* InNb$_{6}$Pt (Pm-3), 1/1 SL: DFT (PBEsol) density of states within about 0.4 eV of the Fermi level 1.130 states/eV per atom
* Ag$_{5}$CuSn$_{2}$ (Pmm2): DFT-LDA density of states within about 0.4 eV of the Fermi level 0.280 states/eV per atom
* CNNbTa (P3m1), 4/4 SL: DFT (PBE) density of states within about 0.4 eV of the Fermi level 0.360 states/eV per atom
* Al$_{4}$CuNiRhRu (Pmm2), 1/1 SL: DFT (r2SCAN) density of states within about 0.4 eV of the Fermi level 0.406 states/eV per atom
* Pt$_{2}$S$_{2}$SeTe (Pm): DFT-LDA density of states within about 0.4 eV of the Fermi level 0.237 states/eV per atom
* TaNbCS (Imm2): DFT (r2SCAN) density of states within about 0.4 eV of the Fermi level 0.168 states/eV per atom
* MoNbS$_{4}$ (P-6m2): PBE+D3(BJ) (remark: doubtful) density of states within about 0.4 eV of the Fermi level 0.358 states/eV per atom
* Ge$_{2}$HfSi$_{2}$Ti$_{2}$Zr (Pm), 1/1 SL: r2SCAN+rVV10 density of states within about 0.4 eV of the Fermi level 0.343 states/eV per atom
* S$_{2}$Se$_{2}$SnV (P3m1), 2/2 SL: r2SCAN+rVV10 density of states within about 0.4 eV of the Fermi level 0.423 states/eV per atom, spin polarisation near the Fermi level 71.50 %, largest spin moment on one atom 1.384 μB
* Al6SnAu (P4/mmm), 1 + 1 superlattice: rSCAN (remark: doubtful: the k-mesh, or the interpolation on it, may be too coarse) density of states within about 0.4 eV of the Fermi level 0.408 states/eV per atom
* S$_{2}$Se$_{2}$SnZr (P2/m), 4/4 SL: DFT (PBEsol) (remark: doubtful: the k-mesh, or the interpolation on it, may be too coarse) density of states within about 0.4 eV of the Fermi level 0.206 states/eV per atom
* Ge$_{2}$MoSi$_{2}$W (P4mm), 1/1 SL: TPSS density of states within about 0.4 eV of the Fermi level 0.191 states/eV per atom